| Compound | Case | Functional | Remark | Theoretical band center of the lowest spin-majority impurity band in the band gap, measured from the valence band maximum [eV] | Theoretical lower edge of the lowest majority-spin in-gap impurity band relative to the VBM [eV] | Theoretical top of the lowest majority-spin impurity-derived gap band above E$_v$ [eV] | Occupancy f of the lowest majority-spin impurity band (IB) in the gap [%] | Fraction on Se of the lowest majority-spin impurity band in the gap [%] | Weight on atoms neighboring Se of the lowest majority-spin impurity band in the band gap [%] |
|---|---|---|---|---|---|---|---|---|---|
| monoclinic β polymorph of Ga$_2$O$_3$ (C2/m) with Ga-site Se doping (site fraction 4.17%, dopant density 1.6×10²¹/cm³) | uncharged dopants in a regular array, each next to 4 oxygen atoms, r2SCAN lattice as before doping, mirror-only site symmetry, SOC ignored | HSE06 on r2SCAN geometries | not checked against measurements; another form is close in energy, and other methods may prefer it | 0.81 | 0.47 | 0.90 | 100 | 16 | 65 |